orthorhombic Li₂Sn₂O₅ (Ccc2) by DFT-PBEsol => volume 15.1 A^3/atom